Simulation summary

Crystal	Space group	Case	Method	Result
K2SnMg2Te4	C2/m	on the lattice of Tl2SnMg2Te4	r2SCAN meta-GGA	mean NN distance 2.981 Å; average distance from the K site to its 8 nearest neighbors 3.715 Å
MgCd₂Se₃	P-3m1	at the lattice parameters of MgCd₂S₃	r2SCAN meta-GGA	mean NN distance 2.673 Å; average distance from the Se site to its 6 nearest neighbors 2.689 Å
LiPbBi	P4/nmm	at the lattice parameters of LiPbSb	GGA-PBEsol	mean NN distance 2.947 Å; average distance from the Bi site to its 9 nearest neighbors 3.098 Å
ZnCd₂Al₃Bi₃Se₃	Cm	at the lattice parameters of ZnCd₂Al₃Bi₃Te₃	r2SCAN meta-GGA	mean NN distance 2.637 Å; average distance from the Se site to its 4 nearest neighbors 2.710 Å
Pb₃ZnSe₂Te₂	R-3m	at the lattice parameters of Pb₃CdSe₂Te₂	HSE06 hybrid DFT	mean NN distance 3.073 Å; average distance from the Zn site to its 6 nearest neighbors 2.874 Å
LaTiNiAs₂	I-4m2	at the lattice parameters of SrTiNiAs₂	r2SCAN meta-GGA	mean NN distance 2.649 Å; average distance from the La site to its 8 nearest neighbors 3.293 Å
Mg4ClF7	Pm	-	r2SCAN meta-GGA	mean NN distance 2.034 Å; unit-cell parameter a 5.405 Å; cell length b 3.157 Å; ∠(a, c) of the conventional cell 99.86 degrees; average distance from the Mg site to the atoms in its nearest-neighbour shell 2.098 Å
CaGe4O9	C2	+1% biaxial strain in the (010) plane, other dimensions held	r2SCAN meta-GGA	mean NN distance 1.808 Å; distance from calcium to the closest atom in its first coordination shell 2.391 Å; maximum first-shell Ca–neighbour separation r_max 2.597 Å
zinc-blende GaN	F-43m	under biaxial strain of -3% in the (110) plane, other dimensions fixed	r2SCAN meta-GGA	mean NN distance 1.907 Å; distance from gallium to the closest atom in its first coordination shell 1.907 Å; maximum first-shell Ga–neighbour separation r_max 1.918 Å
CaPdGa₆	P4/mmm	at the lattice parameters of CaPdAl₆	r2SCAN meta-GGA	mean NN distance 2.653 Å; average distance from the Ga site to the atoms in its nearest-neighbour shell 2.775 Å
MgGaAlO₄	Imma	at the lattice parameters of MgInAlO₄	HSE06 hybrid DFT	mean NN distance 2.002 Å; average distance from the Ga site to its 6 nearest neighbors 2.050 Å
Na₆Ga₂As₃P	Cm	at the lattice parameters of Na₆Al₂As₃P	r2SCAN meta-GGA	mean NN distance 2.687 Å; average distance from the Ga site to its 4 nearest neighbors 2.503 Å
V₂MoPd	P4/nmm	at the lattice parameters of V₂MoAu	r2SCAN meta-GGA	mean NN distance 2.643 Å; average distance from the Pd site to its 14 nearest neighbors 2.920 Å
MoTlOCl₄	C2	under biaxial strain of +1.5% in the (100) plane, other dimensions fixed	r2SCAN+rVV10	mean NN distance 2.291 Å; distance from oxygen to the closest atom in its first coordination shell 1.684 Å; maximum first-shell O–neighbour separation r_max 1.684 Å
TaAl	P2₁3	at the lattice parameters of TaSn	r2SCAN meta-GGA	mean NN distance 2.791 Å; average distance from the Al site to its 13 nearest neighbors 3.109 Å
Sc₂PbSnO₆	R3	under biaxial strain of +3% in the (0001) plane, other dimensions fixed	HSE06 hybrid DFT	mean NN distance 2.130 Å; distance from tin to the closest atom in its first coordination shell 2.103 Å; maximum first-shell Sn–neighbour separation r_max 2.133 Å
1T-TiS₂	P-3m1	[1-100], [11-20] shear strain component = +3.6%	r2SCAN+D3(BJ)	mean NN distance 2.399 Å; distance from sulfur to the closest atom in its first coordination shell 2.399 Å; maximum first-shell S–neighbour separation r_max 2.432 Å
B2 RhAl	Pm-3m	-3% biaxial strain in the (110) plane, other dimensions held	r2SCAN meta-GGA	mean NN distance 2.501 Å; distance from aluminum to the closest atom in its first coordination shell 2.501 Å; maximum first-shell Al–neighbour separation r_max 2.553 Å
hexagonal LiO	P63/mmc	+1.5% shear strain between [0001] and [11-20]	r2SCAN meta-GGA	mean NN distance 1.778 Å; distance from oxygen to the closest atom in its first coordination shell 1.528 Å; maximum first-shell O–neighbour separation r_max 1.528 Å
FeAlGe	P4/nmm	[110], [001] shear strain component = +6.75%	r2SCAN meta-GGA	mean NN distance 2.425 Å; distance from iron to the closest atom in its first coordination shell 2.410 Å; maximum first-shell Fe–neighbour separation r_max 2.813 Å
luzonite-type InGa₃N₄	-	+2% [110] uniaxial strain, lateral dimensions fixed	r2SCAN meta-GGA	mean NN distance 1.997 Å; distance from gallium to the closest atom in its first coordination shell 1.977 Å; maximum first-shell Ga–neighbour separation r_max 1.991 Å
BaYCuS₃	Cmcm	[001], [010] shear strain component = +1.12%	r2SCAN meta-GGA	mean NN distance 2.538 Å; distance from copper to the closest atom in its first coordination shell 2.326 Å; maximum first-shell Cu–neighbour separation r_max 2.400 Å
KTaO3	Pm-3m	+5.4% shear strain between [001] and [110]	r2SCAN meta-GGA	mean NN distance 2.150 Å; distance from tantalum to the closest atom in its first coordination shell 1.995 Å; maximum first-shell Ta–neighbour separation r_max 1.996 Å
Cu₂O₃	Fdd2	at the lattice parameters of Ag₂O₃	r2SCAN meta-GGA	mean NN distance 1.866 Å; average distance from the Cu site to its 4 nearest neighbors 1.936 Å